In3Ag2RhLa3 [P-62m]; r²SCAN; electrons per atom (filled shells, Ag 4d): 9.7; band centre from the Fermi level (filled shells, Ag 4d): -5.34 eV; electrons per atom (filled shells, In 5s): 1.2; band centre from the Fermi level (filled shells, In 5s): -5.61 eV; electrons per atom (filled shells, In 5p): 2.2; band centre from the Fermi level (filled shells, In 5p): -2.14 eV
Al2Cu2Pd2ZrMg [P-4m2]; r²SCAN; electrons per atom (filled shells, Zr 4d): 3.1; band centre from the Fermi level (filled shells, Zr 4d): -2.75 eV; electrons per atom (filled shells, Pd 4d): 9.3; band centre from the Fermi level (filled shells, Pd 4d): -3.84 eV; electrons per atom (filled shells, Cu 3d): 9.7; band centre from the Fermi level (filled shells, Cu 3d): -3.38 eV
MgSr3Ba [C2/m]; r²SCAN; electrons per atom (filled shells, Ba 5p): 6.0; band centre from the Fermi level (filled shells, Ba 5p): -14.67 eV
Au2MgF8 [C2/m]; r2SCAN+rVV10; electrons per atom (filled shells, Au 5d): 8.6; band centre from the valence band top (filled shells, Au 5d): -2.88 eV; electrons per atom (filled shells, F 2p): 5.6; band centre from the valence band top (filled shells, F 2p): -3.26 eV
CdRbSbBr6 [P312]; r2SCAN+rVV10; electrons per atom (filled shells, Rb 4p): 6.0; band centre from the valence band top (filled shells, Rb 4p): -9.61 eV; electrons per atom (filled shells, Cd 4d): 10; band centre from the valence band top (filled shells, Cd 4d): -7.52 eV; electrons per atom (filled shells, Sb 5s): 2.0; band centre from the valence band top (filled shells, Sb 5s): -7.35 eV
α-Se2Br2; r2SCAN+rVV10; electrons per atom (filled shells, Se 4p): 3.9; band centre from the valence band top (filled shells, Se 4p): -3.07 eV; electrons per atom (filled shells, Br 4p): 5.2; band centre from the valence band top (filled shells, Br 4p): -2.23 eV
Sr2InRuO6 [Fm-3m]; r²SCAN; electrons per atom (filled shells, O 2p): 5.1; band centre from the valence band top (filled shells, O 2p): -2.81 eV
ZrPb3Li2Se6 [C2/m]; r2SCAN+rVV10; electrons per atom (filled shells, Pb 6s): 1.9; band centre from the valence band top (filled shells, Pb 6s): -7.83 eV; electrons per atom (filled shells, Pb 6p): 1.6; electrons per atom (filled shells, Zr 4d): 2.6; electrons per atom (filled shells, Se 4p): 4.7; band centre from the valence band top (filled shells, Se 4p): -2.93 eV
CuTh2Si3 [P-6m2]; r²SCAN; electrons per atom (filled shells, Th 6d): 3.0; band centre from the Fermi level (filled shells, Th 6d): -2.88 eV; electrons per atom (filled shells, Th 5f): 0.5; band centre from the Fermi level (filled shells, Th 5f): -1.89 eV; electrons per atom (filled shells, Cu 3d): 9.6; band centre from the Fermi level (filled shells, Cu 3d): -3.90 eV
Au3Rb8Br4Cl [R-3m]; r2SCAN+rVV10; electrons per atom (filled shells, Cl 3p): 5.8; band centre from the valence band top (filled shells, Cl 3p): -1.71 eV
Bi3In12Zn [P4/mmm]; r²SCAN; electrons per atom (filled shells, Zn 3d): 10; band centre from the Fermi level (filled shells, Zn 3d): -7.34 eV; electrons per atom (filled shells, In 5s): 1.4; band centre from the Fermi level (filled shells, In 5s): -4.44 eV; electrons per atom (filled shells, In 5p): 1.7; band centre from the Fermi level (filled shells, In 5p): -3.63 eV
Nb3LaSr3O12 [R3]; r²SCAN; electrons per atom (filled shells, La 5d): 1.1; band centre from the valence band top (filled shells, La 5d): -2.41 eV; electrons per atom (filled shells, La 4f): 0.2; band centre from the valence band top (filled shells, La 4f): -1.43 eV; electrons per atom (filled shells, Nb 4d): 2.6; band centre from the valence band top (filled shells, Nb 4d): -3.19 eV